HSE06 gives Al-site Li adjacent to Al-site Li in wurtzite AlN (space group No. 186) (charge -1, spin 1/2, about C1 symmetry, nucleus: N with 4 Al at 1.88 to 1.90 Å, 3.48 Å from the atom with the most spin) (remark: the ground state is unsure) a smallest-magnitude principal value of the ¹⁴N hyperfine tensor of 3.59 MHz, an intermediate-magnitude principal value of the ¹⁴N hyperfine tensor of 3.61 MHz, a ¹⁴N HFC tensor principal value of greatest magnitude of 7.42 MHz and a part of the ¹⁴N hyperfine constant a_iso due to core-electron spin polarization of -1.08 MHz.

HSE06 gives Mg on B's site next to Mg on B's site in h-BN (space group P63/mmc) (at the measured lattice, charge -1, spin 1/2, about C1 symmetry, nucleus: N with 3 B at 1.41 to 1.48 Å, 2.42 Å from the atom with the most spin) (remark: this charge is never the stable one) a smallest-magnitude principal value of the ¹⁴N hyperfine tensor of 4.66 MHz, an intermediate-magnitude principal value of the ¹⁴N hyperfine tensor of 4.93 MHz, a ¹⁴N HFC tensor principal value of greatest magnitude of 9.68 MHz and a part of the ¹⁴N hyperfine constant a_iso due to core-electron spin polarization of -1.22 MHz.

HSE06 predicts that Ga-site Al adjacent to Ga-site Li in wurtzite GaN (charge -1, spin 1/2, about C1 symmetry, nucleus: N with 4 Ga at 1.95 to 1.96 Å, 2.99 Å from the atom with the most spin, the higher in isotropic coupling's size of 2 such) has a smallest-magnitude principal value of the ¹⁴N hyperfine tensor of 1.79 MHz, an intermediate-magnitude principal value of the ¹⁴N hyperfine tensor of 1.82 MHz, a ¹⁴N HFC tensor principal value of greatest magnitude of 9.11 MHz and a part of the ¹⁴N hyperfine constant a_iso due to core-electron spin polarization of -2.32 MHz.